Computed values

baddeleyite (ZrO2), F_O–H_i complex, charge 0, on the O site with 3 Zr at 2.05 to 2.16 Å, atom: Zr with 1 H at 2.01 Å, 6 O at 2.10 to 2.26 Å and 1 F at 2.20 Å, 2.0 Å from the defect; r2SCAN ΔSCF (remark: such values missed their lab check, which had only other elements); core-level Zr 3d binding-energy shift (relative to the perfect crystal) -0.08 eV; initial-state part of the Zr 3d shift (relative to the perfect crystal) 0.08 eV; final-state (screening) part of the Zr 3d shift (relative to the perfect crystal) -0.16 eV